Computed values

Crystal & System & Theory & Remark & Result \\
\hline
rearranged form of amorphous Al2O3 with OH, then modified (added HCl: 3.6 per nm²) & recoil ejection of AlCl(OH2) from the surface, kick along the outward normal to the group AlCl(OH2) as a whole, which has 3 Al-O bonds to the surface and whose Al lies 1.47 Å below the highest atom, 1.11 nm² cell at 0 K, one trajectory after a recoil of 10.38 eV, the departing fragment being the kicked atoms with any ligands that hung on them, less any that have broken away & r2SCAN molecular dynamics & may be off, as the trajectory didn't conserve energy well; a learned potential made the glass & fragment magnetic moment from atomic-sphere integration, t = 10.3 fs 0.00 μ_B; fragment magnetic moment from atomic-sphere integration, t = 22.3 fs 0.00 μ_B; fragment magnetic moment from atomic-sphere integration, t = 35.8 fs 0.00 μ_B; fragment magnetic moment from atomic-sphere integration, t = 52.3 fs 0.00 μ_B; fragment magnetic moment from atomic-sphere integration, t = 71.8 fs 0.00 μ_B; fragment magnetic moment from atomic-sphere integration, t = 100.3 fs 0.00 μ_B \\
wurtzite ZnO (10-10) slab, initially bare and then modified by exchanging O for 2 Cl (4.5 per nm²) & recoil ejection of ZnCl from the surface, single trajectory, E_recoil = 9.182 eV, ZnCl with its bridging ligands kicked collectively along the outward normal, 1 Zn–O + 2 Zn–Cl + 1 Cl–Zn bonds to the surface, Zn depth 1.23 Å below the top atom, cell area 1.34 nm², 0 K, leaving fragment = kicked atoms + ligands still attached − any lost & r2SCAN molecular dynamics & may be off, as the trajectory didn't conserve energy well & fragment magnetic moment from atomic-sphere integration, t = 108.59 fs 0.00 μ_B; fragment magnetic moment from atomic-sphere integration, t = 135.1 fs 0.00 μ_B; fragment magnetic moment from atomic-sphere integration, t = 186.58 fs 0.00 μ_B; fragment magnetic moment from atomic-sphere integration, t = 240.42 fs 0.00 μ_B; fragment magnetic moment from atomic-sphere integration, t = 303.41 fs 0.00 μ_B \\
chlorinated monoclinic HfO2(-111), with 2.3 terminal Cl and 6.9 bridging Cl per nm² & recoil ejection of HfCl from the surface, kick along the outward normal to the group HfCl as a whole with ligands that it shared with its neighbours, which has 6 Hf-O, 1 Hf-Cl and 1 Cl-Hf bonds to the surface and whose Hf lies 2.88 Å below the highest atom, 1.31 nm² cell at 0 K, one trajectory after a recoil of 15.58 eV, the departing fragment being the kicked atoms with any ligands that hung on them, less any that have broken away & r2SCAN molecular dynamics & may be off, as the trajectory didn't conserve energy well & fragment magnetic moment from atomic-sphere integration, t = 137.69 fs 0.00 μ_B; fragment magnetic moment from atomic-sphere integration, t = 167.68 fs 0.00 μ_B; fragment magnetic moment from atomic-sphere integration, t = 203.68 fs 0.00 μ_B; fragment magnetic moment from atomic-sphere integration, t = 236.68 fs 0.00 μ_B; fragment magnetic moment from atomic-sphere integration, t = 272.68 fs 0.00 μ_B; fragment magnetic moment from atomic-sphere integration, t = 308.68 fs 0.00 μ_B \\
monolayer of MoS2 to which 8.6 O per nm² have been added & recoil ejection of SO from the surface, one trajectory at 0 K in a 1.40 nm² cell, SO recoiling as a unit along the outward normal with 3.075 eV, with 2 S-O bonds to the surface and S 3.25 Å under the highest atom, departing fragment: kicked atoms with clinging ligands, less any broken away & r2SCAN molecular dynamics & may be off, as the trajectory didn't conserve energy well & fragment magnetic moment from atomic-sphere integration, t = 15.52 fs 0.04 μ_B; fragment magnetic moment from atomic-sphere integration, t = 33.97 fs 0.13 μ_B; fragment magnetic moment from atomic-sphere integration, t = 53.7 fs 0.22 μ_B; fragment magnetic moment from atomic-sphere integration, t = 74.37 fs 0.13 μ_B; fragment magnetic moment from atomic-sphere integration, t = 95.37 fs 0.21 μ_B; fragment magnetic moment from atomic-sphere integration, t = 119.37 fs 0.10 μ_B \\